Simulation summary

1. Sc6Al2N (Fm-3m), Pb substituting for Al, 1 in 8: PBEsol electronic density of states near the Fermi level (within about 0.4 eV) 0.840 states/eV per atom
2. Ti2NbGe (P21/m): r2SCAN+D3(BJ)-ATM formation energy per atom -0.41 eV atom⁻¹
3. AlLa3MgS7 (#173): PBEsol calculated width of the largest electronic gap close to E_F 2.188 eV, calculated E_gap (HOMO-LUMO) 2.188 eV
4. U2W (100) (#139), 5.1-Å-thick slab: HSE12s calculated band gap 0.00 eV
5. CePtSi (100) (#109), 6.1-Å-thick slab: r2SCAN specific surface energy 1.61 J/m²
6. ordered In0.5Ga0.5S0.25Se0.75 (#156), neutral Ga-site vacancy (site 2 of 4), pure-element reservoirs, 48-atom supercell: r2SCAN+D3(BJ) energy of formation 2.55 eV
7. Ni2PtRuSi8 (#2), neutral Ni-site vacancy, 36 atoms per supercell: HSE06 electronic density of states near the Fermi level (within about 0.4 eV) 0.207 states/eV per atom
8. CaBe2Ge2-type Ir2Si2Y, Zn dopant on a Si site (5-fold site), 25% Zn substitution: vdW-DF electronic density of states near the Fermi level (within about 0.4 eV) 0.531 states/eV per atom
9. HgMgSe3Zn (#156), In dopant on a Hg site, sublattice concentration 1/4: vdW-DF2 (remark: doubtful: it includes the strain energy of another functional's geometry) ΔE_sub -0.52 eV
10. AgPtY (#63): MACE-MPA-0 (machine-learned potential) volume 20.9 Å3/atom
11. AlKS2 (#15): MS-PBEl calculated band gap 4.30 eV
12. Ag5Cu4 (10-11) (#164), 9.5-Å-thick slab: PBEsol specific surface energy 1.18 J/m²
13. C4TaWZr2 (#10): HSE06 electronic density of states near the Fermi level (within about 0.4 eV) 0.249 states/eV per atom
14. AlCo2W (#123), Cr dopant on a W site, sublattice concentration 1/8: r2SCAN+SOC electronic density of states near the Fermi level (within about 0.4 eV) 0.519 states/eV per atom
15. ordered Cs0.4Li0.6At (#12): HSEsol calculated band gap 3.60 eV
16. Ca2IrInN (P4/mmm), Pt substituting for Ir, 1 in 6: r2SCAN electronic density of states near the Fermi level (within about 0.4 eV) 0.446 states/eV per atom
17. BaO6RhTa (11-20) (#149), 7.9-Å-thick slab: PBEsol EA 5.71 eV
18. Pb7S3Se3Te (P1), neutral Te-on-Se antisite (site 3 of 3), 28-atom cell, from the pure elements: MACE-MPA-0 (machine-learned potential) energy of formation 0.48 eV
19. K5SrNa2Ag4As4 (P1), far pair: r2SCAN minimum distance between the two strontium atoms 5.839 Å
20. Hf3MoRu2 (#123): HSE06 (remark: doubtful: it includes the strain energy of another functional's geometry) formation energy per atom -0.63 eV atom⁻¹
21. Al3Ni (#47), Zn dopant on an Al site (next to 10 Al and 2 Ni), sublattice concentration 1/24: r2SCAN a-axis lattice constant 2.772 Å, b-axis lattice constant 3.603 Å, c-axis lattice parameter 5.477 Å, average distance from the dopant site to its 12 nearest neighbors 2.713 Å, relative change in volume per atom -0.674 %
22. KBH4 (P42/nmc), (100) surface, 4.6 Å film: r2SCAN ionisation energy 6.95 eV
23. Al4GaIr (010) (#141), 8.4-Å-thick slab: r2SCAN electronic density of states near the Fermi level (within about 0.2 eV) 0.374 states/eV per atom
24. Pt2Si (#139), Zn dopant on a Pt site, 12.5% Zn substitution: r2SCAN a-axis lattice constant 3.924 Å, c-axis lattice parameter 6.062 Å, average distance from the dopant site to its 10 nearest neighbors 2.720 Å, relative change in volume per atom 0.699 %
25. Al4Ge2Mg2Rh (#12), In dopant on an Al site, sublattice concentration 1/16: BLYP (remark: doubtful: it includes the strain energy of another functional's geometry) ΔE_sub 1.16 eV
26. BiBrCdCl5Rb (#1): HSE06 mean interatomic distance between chlorine and its 2 nearest neighbouring atoms 2.691 Å
27. Sr4RhAg, (010) film, about 14 Å thick (on the ordered crystal's own axes), with Ba for the outermost Sr: PBEsol electronic density of states near the Fermi level (within about 0.2 eV) 0.727 states/eV per atom
28. thortveitite-type O7Si2Y2: HSE06 calculated band gap 6.54 eV
29. AlPd2Y2 (101) (#127), 11.7-Å-thick slab: SevenNet-0 (machine-learned potential) specific surface energy 1.04 J/m²
30. C2PSiZr4 (11-20) (#187), 8.4-Å-thick slab: PBEsol E_vac − E_F 3.15 eV
31. B2Co3Mn (#42): r2SCAN electronic density of states near the Fermi level (within about 0.2 eV) 0.522 states/eV per atom, degree of spin polarisation around E_F -21.19 %, largest on-site spin moment 2.919 Bohr magnetons
32. PtTe5 (100) (#10), 5.1-Å-thick slab: rVV10 electronic density of states near the Fermi level (within about 0.2 eV) 0.557 states/eV per atom